| formula | space group | case | method | longitudinal modulus, as AMSET was given it [GPa] |
|---|---|---|---|---|
| Ag₂HgSiTe₄ | I4̄, #82 | temperature: 600, bands: hse06, carriers: holes, doping: 19 | strained cells' stresses (r2SCAN+rVV10) | 66 |
| La₃CuSnSe₇ | P6₃, #173 | - | strained cells' stresses (r2SCAN+rVV10) | 91 |